Calculated properties

crystal	system	method	²⁷Al quadrupolar coupling constant [MHz]	ηQ	spin density integrated over the atom's Voronoi cell [electrons]	s-orbital spin population in the atom's PAW sphere [electrons]	p contribution to the site's PAW-sphere spin magnetisation [electrons]	Nd↑ − Nd↓ in the atom's PAW sphere [electrons]
AlN	boron-vacancy pair (B_Al–V_Al), charge -1, spin 1, about C1 symmetry, nucleus: Al with 4 N at 1.87 to 1.93 Å, 3.02 Å from the atom with the most spin	HSE	5.36	0.31	0.001	-0.003	-0.005	0.004